Simulation summary

| Crystal | Space group | Functional | Remark | Energy of mixing from Ti4NbN5 and Ti4WN5 in the I4/mmm structure [meV/atom] |
|---|---|---|---|---|
| WNbTi₈N₁₀ | Cmmm | PET-OMAD-S (machine-learned potential) | doubtful: the cell and its end members may not have kept one structure | -1.130 |